Calculated properties

r2SCAN run on As1 Ga4 N1 P2 (P3m1) finished: ΔH_f = -0.31 eV atom⁻¹
MS0 run on Co1 Nb3 Rh1 V3 (R3) finished: ΔH_f = -0.20 eV atom⁻¹
HSE06 run on Hf3MnN (Cmcm) finished: ΔH_f = -0.44 eV atom⁻¹
mBEEF run on PbBi2TeSe3 (P2/m) (remark: doubtful: it includes the strain energy of another functional's geometry) finished: ΔH_f = -0.35 eV atom⁻¹
MACE-MPA-0 (machine-learned potential) run on Ti3Ir2NiSi3 (P-62m) finished: ΔH_f = -0.84 eV atom⁻¹
PET-OMat-S (machine-learned potential) run on Cd2 Cu1 Ga1 S4 (I-42m) finished: ΔH_f = -0.59 eV atom⁻¹
r²SCAN+D3(BJ) run on Ni2 Te3 V1 (P2₁/m), 2D slab, 1L nanosheet finished: ΔH_f = -0.23 eV atom⁻¹
HSE06 run on C1 N2 Nb6 (P-31m) (remark: doubtful: it includes the strain energy of another functional's geometry) finished: ΔH_f = -0.93 eV atom⁻¹
WC run on CaB4 (Pnma) (remark: doubtful: it includes the strain energy of another functional's geometry) finished: ΔH_f = -0.35 eV atom⁻¹
r2SCAN run on Mo1 Ta1 W2 (Imm2) finished: ΔH_f = -0.10 eV atom⁻¹
HSE06 run on Al5 Au1 Ru4 (P4/mmm) (remark: doubtful: it includes the strain energy of another functional's geometry) finished: ΔH_f = -0.82 eV atom⁻¹
r2SCAN run on Au1 Bi1 Ca1 Se3 (P2₁/m) (remark: doubtful: it includes the strain energy of another functional's geometry) finished: ΔH_f = -0.83 eV atom⁻¹
PBEsol run on Ag1 In2 Mn1 Se4 (I-42m) finished: ΔH_f = -0.31 eV atom⁻¹
PBEsol run on B1 Mn2 Rh6 (Fm-3m) finished: ΔH_f = -0.16 eV atom⁻¹
optB88-vdW run on Mo6 Nb3 W1 (P2₁/m) (remark: doubtful: it includes the strain energy of another functional's geometry) finished: ΔH_f = -0.10 eV atom⁻¹
MACE-MPA-0 (machine-learned potential) run on Ag5 Pd4 (I4/mmm) finished: ΔH_f = -0.05 eV atom⁻¹